Calculated properties

When Zr2N2ICl in #12 is calculated with HSE06 with spin-orbit coupling, the excess of the least direct gap over the band gap by HSE06 with spin-orbit coupling is 0.82 eV and the narrowing of HSE06's band gap by spin-orbit coupling is 0.10 eV.

We ran HSE06 with spin-orbit coupling on defect chalcopyrite cadmium indium telluride in #82 and found that its excess of the least direct gap over the band gap by HSE06 with spin-orbit coupling is 0.00 eV and its narrowing of HSE06's band gap by spin-orbit coupling is 0.32 eV.